SbAs$_2$Se$_6$ (C2/c) / PET-MAD-S 1.6 (machine-learned potential) / frequency of the lowest Γ-point optical mode (negative values denote imaginary frequencies): -41.14 cm^-1
Y$_2$CdGe$_2$ (P4/mbm), point defect Hg$_{\mathrm{Cd}}$, 1 in 6 / HSEsol / mean density of states in a window of roughly ±0.4 eV centred on E$_F$: 0.240 states/eV per atom
FrKI$_2$ (R-3m), (11-20)-oriented surface, 13.0 Å film / HISS / E$_{vac}$ − E$_{CBM}$: 1.6 eV
Hf$_2$CuZn$_6$ (P-3m1), (0001)-oriented surface, 11.1 Å film / HSE06 (remark: doubtful: it includes the strain energy of another functional's geometry) / E$_{surf}$: 1.2 J/m^2